DFT results

AgCuPt (P3m1) was studied in optB88-vdW, where its formation enthalpy equals -0.03 eV/atom.